DFT results

tantalum disilicide (No. 180), bound S–vacancy pair, with the vacancy on the Ta site,, S next to 5 Si and 1 Ta / r2SCAN / vibrational energy ħω of S in the fixed host (lowest of three modes): 28 meV / vibrational energy ħω of S in the fixed host (middle of three modes): 33 meV / vibrational energy ħω of S in the fixed host (highest of three modes): 44 meV
the reaction Ru(acac)2(CO)2* → Ru(acac)2(CO)* + CO* on Ru(0001) precovered with 5.7 CO per nm², 1.59 nm² cell, acac: acetylacetonate / harmonic transition-state theory on RPBE//rev-vdW-DF2 (remark: any barrier to entering the layer is left out; may be too fast, as any rise to the separated fragments isn't counted) / log10 of the reaction probability per collision from the gas (300 °C, if the layer doesn't block it): -29.4